First-principles data

Within r2SCAN+U, CaAgCuF₆ [P-1, #2] is found to have an average net Bader charge per Ag atom of 1.28 e, an average net Bader charge per Ca atom of 1.69 e, an average net Bader charge per Cu atom of 1.44 e and an average net Bader charge per F atom of -0.74 e.